First-principles data

* Rb3Fe2Cl9 (P-3m1, No. 164): r²SCAN+U+rVV10 magnetic moment 0.00 μB per atom
* Cs9GdTe8 (I-4, No. 82): DFT-PBE magnetic moment 0.39 μB per atom